Computed values

Within binary-encounter-Bethe (BEB) theory on G0W0 levels//ωB97X-D3(BJ), gaseous SiMe(SiH3) (name: methyl(silyl)silicon) (remark: not checked against measurements) is found to have an ionization rate constant K_iz for Maxwellian electrons at T_e = 2 eV of 7.1e-16 m³/s, an ionization rate constant K_iz for Maxwellian electrons at T_e = 3 eV of 4.5e-15 m³/s, an ionization rate constant K_iz for Maxwellian electrons at T_e = 5 eV of 2.4e-14 m³/s and an ionization rate constant K_iz for Maxwellian electrons at T_e = 10 eV of 1.1e-13 m³/s.
Within detailed balance with unit sticking on r2SCAN+rVV10//rev-vdW-DF2, atomic F adsorbed on Al/Cu-terminated θ-CuAl2(101) (remark: the same calculation in rev-vdW-DF2 missed its lab check on binding energies) is found to have a log10 k_des(200 °C) in s⁻¹ of -42.6, a log10 k_des(300 °C) in s⁻¹ of -32.7 and a log10 k_des(400 °C) in s⁻¹ of -25.8.
Within hybrid DFT (HSE06), an O vacancy near the interface of a HfO₂ and SiO₂ bilayer on Si(110), HfO₂ outermost (0.8 Å into the amorphous SiO2 from interface 1, the upper (110) face of Si against SiO2, at a site bonded to 2 Si) (remark: one site in one model; this method missed its lab check) is found to have an effective Hubbard correlation energy U of the defect at charge +1 of 0.18 eV.
The band of the O-H stretch of weakly hydrogen-bonded OH bonded to Hf and Si (one mode per cell) at the reacting site after the step O-HfBr3* + NH3 → O-HfBr2(NH2)* + HBr (earlier: HfBr4 binds at O-H and loses Br as HBr) on α-cristobalite SiO2(101) with 4.9 single silanols per nm² (1.6 nm² cell) was studied in r2SCAN+rVV10 (remark: not checked against measurements; the product may have lower forms), where its I_IR per cell (E ⊥ surface) equals 14 km/mol.
Within LAK ΔSCF on r2SCAN geometries, an In atom (with a share of the trapped electrons; neighbours O at 2.10, 2.13, 2.30 and 2.34 Å; nearest metal In at 3.08 Å; 1.76 Å from the defect) at an O vacancy (charge 0; the missing O was bonded to 4 In; nearest metals In at 1.8 Å, In at 2.0 Å, In at 2.4 Å, In at 2.7 Å and In at 3.6 Å) in In-Ga-Zn oxide (amorphous, 4:1:1 metal atomic ratio) (remark: not checked against measurements; a learned potential made the glass; it may ionize in a larger cell) is found to have an In 3d BE shift vs. mean In BE of the defect-free film of -0.56 eV.
Within r2SCAN + one-dimensional multiphonon theory with HSE06 coupling, Re on the Cd site (Re(Cd)) in CdTe (net spin 4 μB at charge +1 and 5 μB at charge 0, in a metastable form at charge +1) (remark: from an extrapolated curve; such values missed their lab check badly, and real capture can be far faster) is found to have a direct multiphonon-emission cross section for valence-band hole capture at 300 K, q = 0 of 6.9e-16 cm².
N substituting for O near the a-HfO₂/a-InGa₃Zn₂O₈ interface (5.5 Å into the amorphous HfO2 from interface 1, at a site bonded to 4 Hf) was studied in DFT (r2SCAN) (remark: one site in one model; shallow levels aren't counted; includes a wider rearrangement of the stack; a more oxidized form may be more stable), where its q(E_F = E_VBM), a-InGa₃Zn₂O₈ equals 5 e and its charge state of lowest formation energy at the conduction band minimum of amorphous InGa₃Zn₂O₈ equals 2 e.
Within PBEsol ΔSCF on r2SCAN+rVV10 geometries, a C atom (bonded to 3 H and C; C-C 1.51 Å) of intact adsorbed iPrOH on bare bixbyite In2O3(111) (coverage 0.56 per nm²) is found to have a C 1s BE (vs. E_vac of the adsorbate-free surface, one-point calibration to experiment) of 290.35 eV.
Within DFT-PBEsol, Y-V co-doped m-Hf₀.₅Zr₀.₅O₂ (P21/c), 9.38 cat% Y and 9.38 cat% V (stress-free, one quasi-random Hf13Zr13Y3V3O64 cell) (remark: not checked against measurements; the polar phase is strongly distorted) is found to have an energy difference from the polar Pca2_1 phase, E − E(Pca2_1) of -25.7 meV per formula unit.
H at the Cu(111)/Mo(110) coincidence interface (one solute atom per 1.11 nm², matched at 10:8 surface cells, rotated by 5.3°, Mo strained by 0.3% and -1.7%) was studied in DFT-PBEsol (remark: not checked against measurements; an idealized interface, with no sites tried inside the Mo), where its segregation energy from interstitial solution in bulk copper to the energetically most favourable site (negative if bound) equals -0.39 eV.
P on Si's site next to a vacancy of C in 4H-SiC [P63mc] (on the quasi-cubic site of C and the quasi-cubic site of Si, net spin 1 μB at charge +2 and 0 μB at charge +1, in a metastable form at charge +1) was studied in HISS (remark: such values missed their lab check), where its vertical emission energy for radiative capture of an electron by the defect in charge state +2 equals 1.91 eV, its vertical excitation energy from the defect level to the CBM, initial charge state +1 equals 2.89 eV, its vertical emission energy for radiative hole capture at charge state +1 equals 0.79 eV and its vertical hole photoionization energy of the defect in charge state +2 equals 1.77 eV.
Within harmonic transition-state theory on rev-vdW-DF2, the reaction RhCl(CO)2* → Rh(CO)2* + Cl* on Rh(111) precovered with 11.9 Al per nm² (1.01 nm² cell) (remark: this method missed its lab check on clean surfaces' barriers; a bond is so stretched that an adsorbate may be little more than its pieces; an adsorbed state may be short-lived; it may split as it lands; the search may have missed a lower arrangement of the layer; may be too fast, as any rise to the separated fragments isn't counted) is found to have a log10 of the forward rate coefficient in s⁻¹ at 200 °C of 12.1, a log10 of the forward rate coefficient in s⁻¹ at 300 °C of 12.1 and a log10 of the forward rate coefficient in s⁻¹ at 400 °C of 12.2.
the aqueous oxidation of the Si-Si bond of Si(OH)3-SiH2BH3⁻ (a cluster model of boron-doped silicon) by HO2⁻ (3 further explicit waters, etchant at 1 mol/L, multistep oxidation) was studied in PBE0-D3(BJ)/SMD//B3LYP-D4 (remark: this method missed its lab check; continuum solvation is poor at so high a charge), where its G(reactant complex) − G(separated reactants) at 25 °C equals -0.8 kJ mol⁻¹, its relative Gibbs energy of TS1 (Si-O formation, 25 °C, separated reactants taken as zero) equals 60.6 kJ mol⁻¹, its Gibbs free energy change for forming the intermediate adduct from the separated reactants at 25 °C equals 31.4 kJ mol⁻¹, its free energy of the second transition state (Si–O bond forming, Si–Si and O–O bonds breaking, hydrogen transfer) with respect to the isolated reactants at 25 °C equals 44.4 kJ mol⁻¹ and its Gibbs free energy of the product complex relative to the separated reactants at 25 °C equals -527.6 kJ mol⁻¹.
Within DFT-PBEsol, the tetragonal (P42/nmc) phase of ZrO₂ doped with Nd on 6.25% of cation sites, with 1.56% of the O sites vacant for charge compensation (clamped to the polar phase's (001) plane at -2% biaxial strain, in its own lowest orientation, one quasi-random Zr30Nd2O63 cell) (remark: not checked against measurements) is found to have a minimum pseudocubic lattice parameter of 4.972 Å, a middle pseudocubic lattice parameter of 5.173 Å and a longest pseudocubic lattice constant of 5.188 Å.
Within LC-ωPBE-D3(BJ)/SMD//B3LYP-D4, the reaction Si(SiH₃)F₂-SiH₃ + HF₂⁻ (Si-Si cleavage, aqueous, Si cluster model) (6 further explicit waters, etchant at 1 mol/L, associative path) (remark: this method missed its lab check; in ωB97M-V/SMD it lies below a neighboring minimum, so is no barrier from that side) is found to have a Gibbs free energy of the fourth transition state (2 H transfers) relative to the separated reactants at 25 °C of 39.4 kJ mol⁻¹.
An O atom (neighbours Zn at 1.95 Å (which has 4 O), Zn at 1.97 Å (4 O), Zn at 1.97 Å (4 O), Zn at 2.00 Å (4 O)) in amorphous Ga-Zn oxide (Ga:Zn = 1:5) (defect-free, quenched sample 2, 1 eV broadening, energy scale calibrated to ZnO's measured peak) was studied in r2SCAN with half a core hole (remark: not checked against measurements; a learned potential made the glass), where its cross section at the 1st of 2 maxima in the O K-edge NEXAFS spectrum equals 1.47 Mb and its O K-edge XANES peak height (absolute cross section, 2nd of 2 peaks) equals 0.64 Mb.